Calculated properties

* non-crystalline InGaZnO₄ formed by cooling at 3 kelvin per picosecond, In atom (bonded to 5 O at 2.09 to 2.23 Å), defect-free, quenched sample 1: HSE06 on r2SCAN geometries (remark: such values missed their lab check, which had only other elements; a learned potential made the glass) quadrupole coupling C_Q of ¹¹⁵In 391 MHz
* α-quartz silicon dioxide [P3₂21, trigonal], substitutional C impurity at the Si site next to a substitutional As impurity at the Si site, charge +1, C1 symmetry: HSE06 at r2SCAN's lattice mean distance from C to 3 O neighbours (for the defect's C) 1.277 Å
* amorphous HfO2 with 6.7 OH per nm², tetrakis(dimethylamido)hafnium adsorbed on a full inhibitor layer of hexafluoroacetylacetone (enol) (bound by Hhfac + OH* → C5HO2F6* + H2O; 2.5 per nm²), 1.19 nm² cell, gas at 10 Pa: transition-state theory on HSE06-D3(BJ)//r2SCAN+rVV10 (remark: not checked against measurements; one patch of a glass that a learned potential made; with estimated vibrations) log10 of the equilibrium fractional coverage by the intact molecule, ignoring reactions (250 °C) -10.5